Simulation summary

1. Cd$_{2}$MgSe$_{5}$Sn$_{2}$ in Cm, neutral Se vacancy (V$_{\mathrm{Se}}$) (next to 3 Cd and 3 Mg), 30-atom cell, from the pure elements: PBEsol (remark: doubtful: it relaxed to a cell whose proportions differ from the given one's by over 8%) formation enthalpy 2.6 eV
2. Au$_{3}$BiIn$_{2}$ in Cmcm, (0 1 0)-oriented surface, 7.7 Å film: GAM vacuum work function 3.9 eV